Formula; Symmetry; System; Functional; Remark; Result
otherwise H-covered diamond(110); -; "reaction PH2* → PH* + H* (decomposition of an adsorbed fragment; the group's H moves to a surface C atom that is bonded to its site) at two bonded surface atoms (C-PH2 and bare C), 1.07 nm² cell"; r2SCAN+rVV10; -; "zero-point correction to the activation barrier -0.08 eV; zero-point correction to the reaction energy 0.09 eV"
wurtzite BeO; P63mc; Mo migration by the interstitial mechanism, path: the lowest for long-range travel within one plane, charge +2; DFT-r2SCAN; not checked against measurements; "migration barrier 1.66 eV; migration volume (positive if pressure raises the barrier) -0.8 Å³"